DFT results

- SiH2OC(CF3)(CHC(CF3)(O)) adsorbed on the Rh (211) facet: rev-vdW-DF2 (remark: some starts fell apart, so it may be short-lived) q_Bader(ads) -0.48 e, work function change upon adsorption at one adsorbate per 1.78 nm² 0.33 eV, largest harmonic frequency of the adsorbed species 2962 cm^-1
- Si dangling bond back-bonded to three Si atoms near the SiO2/Si(001) interface, 0.7 Å into the Si from interface 2, total charge +1, reaction: Si-H + H on an anion → bare Si + H2: DFT-HSE06 (remark: one path at one site in one model; an end point may not be fully relaxed; this method missed its lab check) energy of the transition state with respect to a lone neutral dangling bond, a free H2 molecule and a hole at the Si VBM 0.40 eV, EFS relative to isolated DB⁰ + H2(g) + h⁺ at the Si VBM 0.09 eV
- gas-phase abstraction from GeCl4 by atomic hydrogen to form GeCl3 and HCl: transition-state theory with Eckart tunneling on r²SCAN-D4//ωB97X-D3(BJ) decadic logarithm of the reaction rate constant in cm³ per molecule per second at 100 °C in the high-pressure limit -11.4, decadic logarithm of the reaction rate constant in cm³ per molecule per second at 200 °C in the high-pressure limit -11.1, decadic logarithm of the reaction rate constant in cm³ per molecule per second at 300 °C in the high-pressure limit -10.9, decadic logarithm of the reaction rate constant in cm³ per molecule per second at 400 °C in the high-pressure limit -10.7
- unsupported 6-cation-layer (001) slab cleaved from ferroelectric o-Hf0.5Zr0.5O2 (Pca21), polar axis c, Hf and Zr in alternate planes, 1×2 cell, with 2 × (OH⁻ added on the positive face and H⁺ added on the negative face), doped with 1 Sr for Hf and 1 O vacancy per 53 Å² cell, dopants in the outermost cation layer at the polarization's positive face: r²SCAN on r²SCAN+rVV10 geometries (remark: the same calculation in r2SCAN+rVV10 missed its lab check; includes a lasting rearrangement of the host; the doped film is only metastable with the dopants in the middle) segregation energy from the film's middle (negative if favorable) -1.251 eV per Sr
- the reaction CCHC(C)CHCCHC* → CCHC(C)CHC* + CHC* on Ru(10-11): non-spin-polarized r²SCAN+rVV10//rev-vdW-DF2 in VASP (remark: the same calculation in rev-vdW-DF2 missed its lab check; these minima needn't be the lowest) forward energy barrier measured from the nearest reactant-side minimum along the reaction path 0.442 eV, transition-state energy relative to the local minimum just after it on the reaction path 0.307 eV
- clean W(110), ordered monolayer of the carboxylic acid C13H10O2 (R-COOH → RCOO* + ½ H2, R = biphenyl-4-yl), surface density 4.72 molecules per nm², 2 in each cell: r²SCAN+rVV10 on rev-vdW-DF2 geometries (remark: this kind of calculation missed its lab check; such changes were mostly too negative) ΔΦ -2.33 eV
- Al7BN8 in No. 8, Ta at the B position (TaB), ordered alloy, chemical potentials referenced to the elemental phases: DFT-HSE06 (remark: a hybrid suits this metal reservoir poorly; not checked against measurements) formation energy with the Fermi level at midgap -0.41 eV, most stable charge state with the Fermi level at midgap 2 e, formation energy in the +2 charge state with the Fermi level at the valence band maximum -5.46 eV, formation energy in the +1 charge state with the Fermi level at the valence band maximum -2.47 eV, formation energy in the 0 charge state with the Fermi level at the valence band maximum 1.14 eV, formation energy in the -1 charge state with the Fermi level at the valence band maximum 5.90 eV
- polar o-Hf0.5Zr0.5O2 with 6.25% of the cations replaced by Ti, uniform switching with polar-spacer interchange, (001) film, ε_biax = -2%, one quasirandom Hf15Zr15Ti2O64 cell: DFT-r2SCAN (remark: the same calculation in r2SCAN+rVV10 missed its lab check; real films switch at far lower fields) intrinsic coercive field from the maximum slope of the switching path, forward 15.4 MV/cm, ideal coercive field from the steepest point of the switching energy profile, backward 15.6 MV/cm